Calculated properties

silicon chloride trifluoride in R3m, no. 160 was studied in a fit to the RPA's screening (on r²SCAN's bands), where its reciprocal screening length equals 1.32 Å⁻¹.
Within a fit to the RPA's screening (on r²SCAN's bands), ZnAlPSe in Pbam is found to have a reciprocal screening length of 1.21 Å⁻¹.
Al2LiNaSe4 in I-4, no. 82 was studied in a fit to the RPA's screening (on r²SCAN's bands), where its reciprocal screening length equals 1.15 Å⁻¹.
TeO2 in P3121 was studied in a fit to the RPA's screening (on r²SCAN's bands), where its reciprocal screening length equals 1.31 Å⁻¹.
α-CsCl in Pm-3m was studied in a fit to the RPA's screening (on r²SCAN's bands), where its reciprocal screening length equals 1.27 Å⁻¹.
Within a fit to the RPA's screening (on r²SCAN's bands), bismuth tellurium chloride in P63mc, no. 186 is found to have a reciprocal screening length of 1.15 Å⁻¹.
CaZn(CO3)2 in R32 was studied in a fit to the RPA's screening (on r²SCAN's bands), where its reciprocal screening length equals 1.46 Å⁻¹.
Ca2Cl6Pb in R-3m, no. 166 was studied in a fit to the RPA's screening (on r²SCAN's bands), where its reciprocal screening length equals 1.24 Å⁻¹.